Simulation summary

| compound | system | functional | remark | result |
|---|---|---|---|---|
| gaseous AsOBr3 | name: tribromooxoarsenic | ωB97X-D3(BJ) | - | As-O distance 1.601 Å; As-Br distance (center to ligand) 2.274 Å; smallest Br-As-Br angle 103 degrees; largest Br-As-Br angle 104 degrees; Br-As-O angle 115 degrees |
| InGaZnO4 (amorphous) | In atom (bonded to 6 O; to 5 O without the defect; 3.78 Å from the defect) at interstitial H (charge -1; as a hydroxyl; nearest metals In at 2.6 Å, Zn at 2.6 Å, Ga at 2.7 Å, Ga at 2.8 Å and In at 3.0 Å) | HSE06 on r2SCAN geometries | such values missed their lab check, which had only other elements; a learned potential made the glass; metals trap two of the electrons, and in HSE06 such forms are almost never as stable as charge +1; includes a lasting rearrangement of the glass | quadrupole coupling C_Q of ¹¹⁵In 302 MHz |